- interstitial O2 molecule in InGaZnO4 (amorphous, low density, 5.24 g/cm³), void-adjacent site where it sits as triplet O2 in charge state 0, neither O bonded to a metal: DD-PBE0 (remark: a learned potential made the glass; not checked against measurements, and a related check on crystals missed; one site in one model) transition level below conduction band (0/-2) 0.61 eV, transition level below conduction band (0/-1) 0.55 eV, transition level below conduction band (-1/-2) 0.67 eV